DFT results

Calculations on Hf3B5Bi in P-3m1 (no spin) with r²SCAN yield a formation energy per atom of -0.9 eV/atom.
With r²SCAN, we obtain for CaRh4As2 in P42/mnm a magnetic moment of 0.0 μB/atom.